Computed values

* rhombohedral MnFe2Ni2(0001) slab (R-3m, no. 166), film thickness 4.0 Å: DFT (r2SCAN) surface energy σ 2.07 J m⁻²